First-principles data

r2SCAN predicts that CrGa (R-3m) has an electronic density of states at the Fermi level N(E_F) of 0.34 per eV per atom.

r2SCAN predicts that V5Rh6Si (#71) has an electronic density of states at the Fermi level N(E_F) of 0.36 per eV per atom.